First-principles data

bilayer of GaSe-type In2SSe (S-In-In-Se from the bottom) in AbbA CaaC stacking, anion positions in capital letters, lowest atomic plane first by rev-vdW-DF2 (remark: not checked against measurements) -> valence band maximum relative to the vacuum above -5.868 eV, conduction band minimum relative to the vacuum above -4.795 eV
MoSe2, 5 layers, stacking sequence AbA/BcB/CaC/AbA/CaC, anion positions in capital letters, lowest atomic plane first by LDA (remark: not checked against measurements) -> valence band maximum relative to the vacuum above -5.157 eV, conduction band minimum relative to the vacuum above -4.381 eV
a bilayer of MoSSe (S-Mo-Se from the bottom) on MoSSe (Se-Mo-S from the bottom) in AbA BcB stacking, at +2% biaxial strain, sites lettered from the bottom, anions in capitals by rev-vdW-DF2 (remark: not checked against measurements) -> valence band maximum relative to the vacuum above -4.797 eV, conduction band minimum relative to the vacuum above -4.235 eV
4-layer stack of MoSi2N4 in AbBcBbA CaAbAaC AbBcBbA BcCaCcB stacking, anion positions in capital letters, lowest atomic plane first by HSE06 on r2SCAN+rVV10 geometries (remark: not checked against measurements) -> valence band maximum relative to the vacuum above (at Γ) -5.588 eV, share of the valence band maximum on layer 1 from the bottom 6 %, share of the valence band maximum on layer 2 from the bottom 87 %, share of the valence band maximum on layer 3 from the bottom 7 %, share of the valence band maximum on layer 4 from the bottom 0.00 %, conduction band minimum relative to the vacuum above (at K) -3.492 eV
bilayer van der Waals heterostructure of MgBr2 on GaSe in the antiparallel AbbA BaC configuration, registry given bottom first, anions in caps, strained to a shared lattice constant a by r2SCAN+rVV10 (remark: not checked against measurements) -> valence band maximum relative to the vacuum above (at 0.21 of the way from Γ to K) -5.907 eV, share of the valence band maximum on layer 1 from the bottom 97 %, share of the valence band maximum on layer 2 from the bottom 3 %, conduction band minimum relative to the vacuum above (at Γ) -3.546 eV, share of the conduction band minimum on layer 1 from the bottom 98 %, share of the conduction band minimum on layer 2 from the bottom 2 %
boron phosphide layer on WSSe (S bottom, W middle, Se top) in AbA Ba stacking, registry given bottom first, anions in caps, strained to a shared lattice constant a by rev-vdW-DF2 (remark: not checked against measurements) -> valence band maximum relative to the vacuum above -5.218 eV, conduction band minimum relative to the vacuum above -4.385 eV
parallel-stacked bilayer ZnI2 of CdI2 type with AbC–AbC layer sequence, anion positions in capital letters, lowest atomic plane first by optB86b-vdW (remark: not checked against measurements) -> valence band maximum relative to the vacuum above -6.128 eV, conduction band minimum relative to the vacuum above -4.278 eV
bilayer of H-WSeTe (Se-W-Te from the bottom) in AbA CbC stacking, anion positions in capital letters, lowest atomic plane first by LDA (remark: not checked against measurements) -> valence band maximum relative to the vacuum above -4.376 eV, conduction band minimum relative to the vacuum above -3.438 eV
bilayer of α-In2Se3-type In2Te3 (fourfold side up) on α-In2Se3-type In2Te3 (fourfold side down) in AbBcA CaBbC stacking, anion positions in capital letters, lowest atomic plane first by LDA (remark: not checked against measurements; a layer's own planes slip at some shifts, so it may keep its form only by symmetry) -> valence band maximum relative to the vacuum above -4.621 eV, conduction band minimum relative to the vacuum above -4.298 eV
a bilayer of GaSe-type GaInS2 (S-In-Ga-S from the bottom) on ZrS2 in AbC AbbA stacking, sites lettered from the bottom, anions in capitals, strained to a common lattice by optB86b-vdW (remark: not checked against measurements) -> valence band maximum relative to the vacuum above -6.166 eV, conduction band minimum relative to the vacuum above -5.033 eV
a bilayer of MoSiGeN4 (N-Si-N-Mo-N-Ge-N from the bottom) in AbBcBbA CbBaBbC stacking, sites lettered from the bottom, anions in capitals by LDA (remark: not checked against measurements) -> valence band maximum relative to the vacuum above -5.904 eV, conduction band minimum relative to the vacuum above -5.057 eV
bilayer of GaSe-type Ga2SSe (S-Ga-Ga-Se from the bottom) on HfS2 in AbC BaaB stacking, registry given bottom first, anions in caps, strained to a shared lattice constant a by HSE06 on r2SCAN+rVV10 geometries (remark: not checked against measurements) -> valence band maximum relative to the vacuum above (at 0.17 of the way from Γ to K) -6.388 eV, share of the valence band maximum on layer 1 from the bottom 11 %, share of the valence band maximum on layer 2 from the bottom 89 %, conduction band minimum relative to the vacuum above (at M) -4.734 eV, share of the conduction band minimum on layer 1 from the bottom 100 %, share of the conduction band minimum on layer 2 from the bottom 0.00 %
CuInP2S6-type monolayer of AgLaP2S6, relaxed from a polar start, dipole down by HSE06 on r2SCAN+rVV10 geometries (remark: not checked against measurements; another form is lower than the polar one) -> valence band maximum relative to the vacuum above (at M) -7.115 eV, conduction band minimum relative to the vacuum above (at K) -3.739 eV
Ga2SeTe (GaSe structure) bilayer, AbbA BaaB, layers ordered Se-Ga-Ga-Te then Te-Ga-Ga-Se going up, anion positions in capital letters, lowest atomic plane first by optB86b-vdW (remark: not checked against measurements) -> valence band maximum relative to the vacuum above -5.532 eV, conduction band minimum relative to the vacuum above -4.525 eV
monolayer of SnS-type Sn2STe whose upper sublayer holds Sn and S and whose lower sublayer holds Sn and Te, optimized after seeding polar displacements by r2SCAN (remark: not checked against measurements) -> valence band maximum relative to the vacuum above -4.440 eV, conduction band minimum relative to the vacuum above -3.300 eV
bilayer of H-MoSTe (S-Mo-Te from the bottom) in AbA CbC stacking, anion positions in capital letters, lowest atomic plane first by r2SCAN+rVV10 (remark: not checked against measurements; rough, as the gap is nearly or fully closed) -> valence band maximum relative to the vacuum above (at Γ) -3.459 eV, share of the valence band maximum on layer 1 from the bottom 98 %, share of the valence band maximum on layer 2 from the bottom 2 %, conduction band minimum relative to the vacuum above (at K) -3.448 eV, share of the conduction band minimum on layer 1 from the bottom 0.00 %, share of the conduction band minimum on layer 2 from the bottom 100 %
AbC BaC-stacked antiparallel heterobilayer of CdI2-type ZnCl2 (top) and HfS2 (bottom), registry given bottom first, anions in caps, strained to a shared lattice constant a by rev-vdW-DF2 with spin-orbit coupling (remark: not checked against measurements) -> valence band maximum relative to the vacuum above (at Γ) -6.335 eV, share of the valence band maximum on layer 1 from the bottom 100 %, share of the valence band maximum on layer 2 from the bottom 0.00 %, conduction band minimum relative to the vacuum above (at M) -5.329 eV, share of the conduction band minimum on layer 1 from the bottom 100 %, share of the conduction band minimum on layer 2 from the bottom 0.00 %
MoS2, 6 layers, stacked AbA BcB AbA CaC AbA BcB, anion positions in capital letters, lowest atomic plane first by optB86b-vdW (remark: not checked against measurements) -> valence band maximum relative to the vacuum above -5.540 eV, conduction band minimum relative to the vacuum above -4.595 eV
a bilayer of GaSe-type Ga2SSe (S-Ga-Ga-Se from the bottom) on GaS in AbbA BccB stacking, sites lettered from the bottom, anions in capitals, strained to a common lattice by rev-vdW-DF2 (remark: not checked against measurements) -> valence band maximum relative to the vacuum above -5.844 eV, conduction band minimum relative to the vacuum above -4.004 eV
van der Waals heterostructure of monolayer GaSe on polar monolayer Al2Se3 (α-In2Se3 structure), 1×1 GaSe overlayer on the sixfold side of a 1×1 polar layer strained to match it, polarization directed away from the overlayer by HSE06 on r2SCAN+rVV10 geometries (remark: not checked against measurements) -> valence band maximum relative to the vacuum above (at 0.21 of the way from Γ to K) -6.229 eV, share of the valence band maximum on layer 1 from the bottom 8 %, share of the valence band maximum on layer 2 from the bottom 92 %, conduction band minimum relative to the vacuum above (at M) -4.748 eV, share of the conduction band minimum on layer 1 from the bottom 99 %, share of the conduction band minimum on layer 2 from the bottom 1 %
6-layer stack of WS2 in AbA CaC AbA CaC AbA BcB stacking, anion positions in capital letters, lowest atomic plane first by rev-vdW-DF2 (remark: not checked against measurements) -> valence band maximum relative to the vacuum above -5.427 eV, conduction band minimum relative to the vacuum above -4.372 eV
single quintuple layer of Ga2SSe2 in the α-In2Se3 type with S-Ga-Se-Ga-Se atomic sheets from the bottom, polar start, lower cation fourfold and upper cation sixfold coordinated, relaxed by HSE06 on r2SCAN+rVV10 geometries (remark: not checked against measurements) -> valence band maximum relative to the vacuum above (at 0.28 of the way from Γ to M) -6.484 eV, conduction band minimum relative to the vacuum above (at Γ) -4.950 eV
CuInP2S6-type monolayer of CuLaP2S6, relaxed from a polar start, dipole down by LDA (remark: not checked against measurements; another form is lower than the polar one) -> valence band maximum relative to the vacuum above -6.298 eV, conduction band minimum relative to the vacuum above -4.330 eV
bilayer of GaSe-type GaInS2 (S-In-Ga-S from the bottom) on SnSe2 in AbC BccB stacking, registry given bottom first, anions in caps, strained to a shared lattice constant a by HSE06 on r2SCAN+rVV10 geometries (remark: not checked against measurements) -> valence band maximum relative to the vacuum above (at 0.22 of the way from Γ to M) -6.049 eV, share of the valence band maximum on layer 1 from the bottom 100 %, share of the valence band maximum on layer 2 from the bottom 0.00 %, conduction band minimum relative to the vacuum above (at M) -4.665 eV, share of the conduction band minimum on layer 1 from the bottom 98 %, share of the conduction band minimum on layer 2 from the bottom 2 %